Simulation summary

| crystal | space group | system | functional | remark | surface energy [J/m2] | experimental value |
|---|---|---|---|---|---|---|
| Ni3Sn | P63/mmc | (0001) surface, 10.5 Å film | LDA | doubtful: it includes the strain energy of another functional's geometry | 2.1 | - |
| zinc-blende BP(110) | F-43m | 4.8 Å thick film | SCAN | doubtful: it includes the strain energy of another functional's geometry | 2.2 | - |
| L12 La3In | Pm-3m | (111) surface, 8.8 Å film | r2SCAN | - | 0.8 | - |
| NbTiO4(100) | Imm2 | 5.9 Å thick film | MACE-MPA-0 (machine-learned potential) | - | 0.3 | - |
| ordered Hf0.5Ti0.5Si2(110) | F222 | 4.2 Å thick film | optB88-vdW | doubtful: it includes the strain energy of another functional's geometry | 2.0 | - |
| NiCoGeSi3(11-20) | R3m | 5.8 Å thick film | PBE | - | 1.4 | - |
| Cd2Y(11-20) | P6/mmm | 7.4 Å thick film | PET-OMat-S (machine-learned potential) | - | 0.9 | - |
| ordered Mg0.5Zn0.5(100) | Pmmn | 7.8 Å thick film | PBE | - | 0.7 | - |
| CuNiTi(110) | I4mm | 4.3 Å thick film | SevenNet-l3i5 (machine-learned potential) | - | 1.3 | - |
| wurtzite CdS(10-10) | - | 14.3 Å thick film | revTPSS | doubtful: it includes the strain energy of another functional's geometry | 0.3 | - |
| NiBe3(100) | I4/mmm | 4.7 Å thick film | PBEsol | - | 2.6 | - |
| hcp Cu(0001) | P6_3/mmc | 10.3 Å thick film | r2SCAN | - | 1.6 | Cu (phase not stated): mean surface energy 1.72 J/m² (at the melting point) |
| Mg2CdZnO4 | R3m | (11-20) surface, 4.7 Å film | PBE+D3(BJ) | doubtful: it includes the strain energy of another functional's geometry | 2.0 | - |
| NbW2 | Fmmm | (100) surface, 4.8 Å film | PBE | - | 3.4 | - |
| ZrO2(001) | Pnma | 9.7 Å thick film | rigid-ion Morse (force field) | - | 0.9 | ZrO2 (phase not stated): mean surface energy 0.6 J/m² |
| GaIn2P2As(010) | Imm2 | 4.2 Å thick film | PBE | - | 0.4 | - |
| cotunnite-type CaF2(001) | - | 13.9 Å thick film | revTPSS | doubtful: it includes the strain energy of another functional's geometry | 0.5 | CaF2 (fluorite, Fm-3m): surface energy 0.45 J/m² (controlled cleavage) |
| ordered ZnSe0.5S0.5(100) | Pmn2_1 | 3.9 Å thick film | PBEsol | - | 0.4 | - |
| SnGeTe2 | Cm | (010) surface, 4.3 Å film | LAK | doubtful: it includes the strain energy of another functional's geometry | 0.1 | - |
| VTiGe2Si2(110) | F222 | 8.4 Å thick film | r2SCAN | doubtful: it includes the strain energy of another functional's geometry | 2.0 | - |
| ordered Ge0.5Si0.5O2(001) | P2_1/c | 7.1 Å thick film | PBE | - | 1.4 | - |
| In4AgNi(100) | I422 | 13.3 Å thick film | MACE-MPA-0 (machine-learned potential) | - | 0.5 | - |
| BiLiMg(110) | F-43m | 11.6 Å thick film | PET-OMat-S (machine-learned potential) | doubtful: the cells may differ in a second way, such as a distortion that only some of them made, so their differences needn't come from the stated change | 0.1 | - |
| t-HfO2(100) | - | 10.8 Å thick film | LDA | doubtful: it includes the strain energy of another functional's geometry | 1.5 | - |